DFT results

Crystal; Space group; Theory; Formation energy referenced to the Pnma phases of BaF2 and BaCl2 [meV per atom]
Ba2Cl3F; Pmc21, no. 26; PBE+D3(BJ); 6.699